First-principles data

GGA-PBE run on Hf2Sn2SeS3Te4, two-dimensional (2D) nanosheet finished: vacuum work function = 5.55 eV
GGA-PBEsol run on BaCaSi4 in C2221, (110) slab, 13.0 Å thick film finished: average distance from each atom to its closest neighbor = 2.624 Å, extent of the slab's atomic coordinates along the surface normal = 11.42 Å, minimum nearest-neighbour distance = 2.335 Å
GGA-PBE run on w-BN in P63mc, (10-10) slab, 6.6 Å thick film finished: E_vac − E_CBM = 1.31 eV; vs measured: BN (cubic, F-43m): electron affinity = -0.3 eV
r2SCAN+rVV10 run on TaNb2CN2 in Immm, (010) slab, 4.4 Å thick film finished: electronic density of states near the Fermi level (within about 0.2 eV) = 0.392 states/eV per atom
WC run on HfSnS4 in I41/a, (110) slab, 8.8 Å thick film finished: theoretical E_gap = 0.91 eV
DFT-LDA run on HfZrNi2Sn2 in R3m, neutral Zr-on-Ni antisite (next to 1 Hf, 4 Sn and 3 Zr), 24-atom cell (remark: doubtful: the moment doesn't fit the electron count, so bands are partly filled on this k-mesh) finished: total magnetization of the cell = 0.650 μB, maximum spin magnetic moment on a single atom = 0.132 μB
GGA-PBEsol run on InGaSc2N4 in P3m1, Sn_Ga center, 1 in every 4 substituted (remark: doubtful) finished: energy of substitution = 1.48 eV
GGA-PBE run on TiCrSe2 in P-3m1, (11-20) surface, 3.6 Å film finished: net spin moment = 0.97 μ_B/atom
GFN1-xTB (tight binding) run on Si5C2Ge3 in Cm, B_C center (site 1 of 2), 1 in every 6 substituted finished: electronic density of states near the Fermi level (within about 0.4 eV) = 0.136 states/eV per atom
revPBE run on In, film with its surfaces parallel to the (111) planes, thickness ≈ 9 Å (remark: doubtful) finished: DOS at EF = 0.293 states/eV per atom
GGA-PBEsol run on NiAg2Cu2Al5 in Cm, (010) slab, 6.1 Å thick film (remark: doubtful) finished: electronic density of states near the Fermi level (within about 0.2 eV) = 0.407 states/eV per atom
PBE+D3(BJ) run on In2SeS in R3m, sheet, 1 layer finished: cleavage energy Ecl = 0.30 J/m²
MACE-MPA-0 (machine-learned potential) run on NaLaTi2O6 in Cmmm finished: heat of formation = -3.18 eV per atom
GGA-PBE run on wurtzite GaAs in P63mc finished: theoretical direct gap Eg,dir = 0.573 eV; vs measured: GaAs (cubic, F-43m): band gap = 1.42 eV (direct)
r²SCAN run on Fe4CoPtNi2 in P4/mmm, B_Ni center (next to 8 Fe and 4 Pt), 1 in every 8 substituted (remark: doubtful: it includes the strain energy of another functional's geometry) finished: energy of substitution = 1.51 eV
GGA-PBEsol run on Mg4SSeTe2 in Amm2, N_S center, 1 in every 4 substituted finished: theoretical largest spacing between adjacent energy levels near the Fermi level = 1.411 eV, theoretical energy gap between occupied and unoccupied states = 0.000 eV